optB88-vdW//r²SCAN+rVV10 run on clean Mo(110), reaction MoO2Cl2 → MoO2Cl2* (between the inhibitors) at a full inhibitor layer of butylamine (bound by BuNH2 → C4H10N* + ½ H2; 5.9 per nm²), less one molecule per cell,, lateral cell area: 1.54 nm² (remark: not checked against measurements; the inhibitors move aside, over an unknown barrier) finished: ΔE_rxn (separated reactants → adsorbed products) = -3.52 eV
HSE06-D3(BJ)//r²SCAN+rVV10 run on SiO2 (amorphous, dried, strained exposed Si, 1.4 free OH/nm²), reaction Mo(CO)6 → MoC6O6* (in which the surface's Si-O bond parts), lateral cell area: 1.45 nm² (remark: not checked against measurements; one patch of a glass that a learned potential made; the slab has a lower form) finished: ΔE_rxn (separated reactants → adsorbed products) = -0.45 eV
r²SCAN+rVV10//rev-vdW-DF2 run on SiBr2I2(ads) → SiBrI2(ads) + Br(ads) on Si-terminated NbSi2(10-12) (remark: not checked against measurements) finished: ΔE_rxn (species adsorbed separately) = -1.56 eV
rev-vdW-DF2 run on surface reaction SiH2I* → SiH2* + I* on the Si-terminated MnP-type RhSi(011) surface (axes b < a < c) (remark: not checked against measurements) finished: ΔE_rxn (species adsorbed separately) = -0.07 eV